crystal; case; method; remark; result
surface step Ir(chd)* → Ir(cyclo[CH2CHCHCHCHCH])* + H* on the Ir(100) surface; chd: 1,3-cyclohexadiene; harmonic transition-state theory on rev-vdW-DF2; this method missed its lab check on barriers; "log10 of the forward rate constant in s⁻¹ at 200 °C 8.8; log10 of the forward rate constant in s⁻¹ at 300 °C 9.3; log10 of the forward rate constant in s⁻¹ at 400 °C 9.6; lg(k_rev/s⁻¹) at 300 °C, site-normalised, unit coverages 4.9"
reaction chd* → cyclo[CH2CHCHCHCHCH]* + H* on Rh(111) precovered with 1.3 hfac per nm²; 1.57 nm² cell, chd: 1,3-cyclohexadiene, hfac: hexafluoroacetylacetonate; harmonic transition-state theory on rev-vdW-DF2; "this method missed its lab check on clean surfaces' barriers; may be too fast, as any rise to the separated fragments isn't counted"; "log10 of the forward rate constant in s⁻¹ at 200 °C 11.4; log10 of the forward rate constant in s⁻¹ at 300 °C 11.8; log10 of the forward rate constant in s⁻¹ at 400 °C 12.0"
reaction Ru(C6H6)(chd)* → Ru(cyclo[CH2CHCHCHCHCH])(C6H6)* + H* on Ru(10-15) precovered with 5.9 O per nm²; 1.69 nm² cell, chd: 1,3-cyclohexadiene; harmonic transition-state theory on RPBE//rev-vdW-DF2; "the layer rearranges into a higher form than its reference, and a lower one may exist; an adsorbate's ring lies on the surface, and has nearly left its metal; the barrier may be far too high, as the path may not begin at the reactant's lowest pose; the search may have missed a lower arrangement of the layer; the barrier may be too low, as DFT didn't follow the whole path; may be too fast, as any rise to the separated fragments isn't counted"; "log10 of the forward rate constant in s⁻¹ at 200 °C 10.6; log10 of the forward rate constant in s⁻¹ at 300 °C 11.2; log10 of the forward rate constant in s⁻¹ at 400 °C 11.6"
the reaction (CH3)2NNH2* → CH3N(CH2)NH2* + H* on Mo(110) precovered with 10.7 CO per nm²; 1.12 nm² cell; harmonic transition-state theory on rev-vdW-DF2; "this method missed its lab check on clean surfaces' barriers; the barrier may be too high, as the path starts above the reactants' lowest state; may be too fast, as any rise to the separated fragments isn't counted; further bonds break past the saddle"; "log10 of the forward rate constant in s⁻¹ at 200 °C 4.5; log10 of the forward rate constant in s⁻¹ at 300 °C 6.1; log10 of the forward rate constant in s⁻¹ at 400 °C 7.2"